Simulation summary

crystal  space group  method  result
BaSr5Te6  #12  r²SCAN+rVV10  rms displacement along one axis at 298 K (Ba) 0.109 Å; rms displacement along one axis at 298 K (Sr) 0.112 Å; rms displacement along one axis at 298 K (Te) 0.108 Å
CaLa2TiO6  P21/c  DFT-r2SCAN  rms displacement along one axis at 298 K (Ca) 0.071 Å; rms displacement along one axis at 298 K (La) 0.079 Å; rms displacement along one axis at 298 K (Ti) 0.067 Å; rms displacement along one axis at 298 K (O) 0.090 Å
Ba2Ag2ThSe5  C2/m  r²SCAN+rVV10  rms displacement along one axis at 298 K (Ag) 0.140 Å; rms displacement along one axis at 298 K (Ba) 0.122 Å; rms displacement along one axis at 298 K (Th) 0.093 Å; rms displacement along one axis at 298 K (Se) 0.111 Å
AlO3Y  #167  DFT-r2SCAN  rms displacement along one axis at 298 K (Y) 0.076 Å; rms displacement along one axis at 298 K (Al) 0.055 Å; rms displacement along one axis at 298 K (O) 0.080 Å
denningite-type MnO5Te2  -  r²SCAN+U  rms displacement along one axis at 298 K (Mn) 0.144 Å; rms displacement along one axis at 298 K (Te) 0.092 Å; rms displacement along one axis at 298 K (O) 0.112 Å
Mn3Pd5  #65  DFT-r2SCAN  rms displacement along one axis at 298 K (Mn) 0.080 Å; rms displacement along one axis at 298 K (Pd) 0.075 Å
Se2Te  #4  r²SCAN+rVV10  rms displacement along one axis at 298 K (Te) 0.145 Å; rms displacement along one axis at 298 K (Se) 0.153 Å
CdCsTe3Y  #63  r²SCAN+rVV10  rms displacement along one axis at 298 K (Cs) 0.161 Å; rms displacement along one axis at 298 K (Y) 0.116 Å; rms displacement along one axis at 298 K (Cd) 0.134 Å; rms displacement along one axis at 298 K (Te) 0.119 Å